Crystal	Symmetry	experimental value	Functional	net magnetic moment μ [μB per atom]
tetragonal BaGa₄C₅	P-42m	-	r2SCAN+rVV10	0.00
tetragonal Nb₂CoB₂	P4/mbm	-	r²SCAN	0.41
tetragonal spinel ferrous chromite	-	FeCr2O4 (spinel, Fd-3m): saturation moment per atom 0.12 μB (4 K)	r2SCAN+U	0.29
monoclinic YNiO(BO₃)	P2₁/c	-	r2SCAN+U	0.00
Mg4ScPS4	Cm	-	r²SCAN	0.00
orthorhombic Ni₂InSb₃	Imm2	-	r2SCAN+rVV10	0.00
monoclinic Ga₃Br₅	Cm	-	r2SCAN+rVV10	0.00
monoclinic Hg₄SiO₄	Cc	-	r2SCAN+rVV10	0.00